According to PET-OMat-S (machine-learned potential), a sheet of Na2InGa3O6 (remark: doubtful: the cell and its end members may not have kept one structure) has a mixing energy relative to isostructural InGaO2 and NaGaO2 sheets of -93.01 meV/atom.